Simulation summary

- CuCdAlTe3 (Cm, no. 8): r2SCAN+rVV10 rigidity modulus 21 GPa, Young's modulus 56 GPa